{"formula": "CsKRb2Zr2F12", "sg": "P3m1", "xc": "vdW-DF", "mixing enthalpy with respect to P3̄m1 CsRbZrF₆ and P3̄m1 KRbZrF₆ [meV atom⁻¹]": 2.366}